Computed values

sX-LDA run on Y6C2N in No. 12, (010) face, 3.5 Å slab finished: N(E) within ~0.2 eV of E_F = 0.794 states/eV per atom
TASK run on SrCaTa2N2O4 in No. 6 finished: electron effective mass = 0.84 m0
PET-OMAD-S (machine-learned potential) run on V3C2Si in No. 194, Al substitutional on Si, substituted fraction x = 1/8 finished: energy of substitution = 0.23 eV
DFT-HSE06 run on V6Mo2Mn in No. 12, (010) face, 4.3 Å slab finished: theoretical bandgap energy = 0.00 eV
DFT (LDA) run on Mg6GaSn in No. 123, neutral Ga-on-Mg antisite (next to 8 Mg and 4 Sn), 32-atom supercell, elemental reference states finished: ΔE_f = 0.15 eV
DFT-PBEsol run on ZrAlMoN3 in No. 107 finished: average volume per atom = 10.1 Å^3/atom
DFT-PBEsol run on CoNi3Cu2 in Pmn21 finished: speed of sound (longitudinal, polycrystalline) = 5.766 km/s, transverse wave speed c_T in a polycrystalline solid = 2.889 km/s, Debye temperature from elastic wave velocities = 437.9 K
HSEsol+SOC run on Bi2Sb2S3Te3 in No. 6, 2D sheet, 2-layer (remark: doubtful) finished: CBM depth below vacuum = 5.08 eV
DFT-r2SCAN run on vacancy-ordered double perovskite cesium hexabromotellurate(IV) in No. 225 finished: theoretical smallest valence-to-conduction band gap at the same k-point = 2.479 eV
DFT-r2SCAN run on YAuSi in No. 62, neutral Si-on-Au antisite, 24 atoms/cell finished: N(E) within ~0.4 eV of E_F = 0.373 states/eV per atom
HLE17 run on MnAu2Ag6 in No. 12 finished: magnetic moment per atom = 0.50 μ_B/atom
vdW-DF run on ZrTi2V6Mn3 in No. 71 finished: formation energy per atom = -0.10 eV/atom